When the (110) surface of In3P2Sb (Cmc21) (8.4 Å film) is calculated with HISS+SOC (remark: doubtful: it includes the strain energy of another functional's geometry), the surface energy is 0.53 J/m². We ran DFT-r2SCAN on a (010)-oriented Ti₃Zr₂Ge₄ surface (P2₁/c, No. 14) (slab thickness = 3.4 Å) and found that its surface energy is 2.14 J/m². We ran DFT-HSE06 on a (112̄0)-oriented Y₂CN₂O₂ surface (P3̄m1, No. 164) (slab thickness = 5.5 Å) and found that its surface energy is 1.06 J/m². We ran DFT-HSE06 on a (100)-oriented W₄TaTi₃ surface (Cmm2, No. 35) (slab thickness = 7.9 Å) (remark: doubtful: it includes the strain energy of another functional's geometry) and found that its surface energy is 2.96 J/m². We ran DFT-HSE06 on a (101)-oriented Cu₂Pt₃Mo surface (P4/mmm, No. 123) (slab thickness = 10.7 Å) (remark: doubtful: it includes the strain energy of another functional's geometry) and found that its surface energy is 2.12 J/m². When a (100)-oriented Ba₂HgSbBi surface (Cmc2₁, No. 36) (slab thickness = 4.9 Å) is calculated with DFT-PBEsol, the surface energy is 0.55 J/m². We ran DFT-HSE06 on a (110)-oriented Zr₄HfC₄N surface (I4/mmm, No. 139) (slab thickness = 4.6 Å) (remark: doubtful: it includes the strain energy of another functional's geometry) and found that its surface energy is 1.80 J/m². We ran DFT-r2SCAN on the (110) surface of RhCo2Al3 (P4/mmm) (8.2 Å film) (remark: doubtful) and found that its surface energy is 2.18 J/m².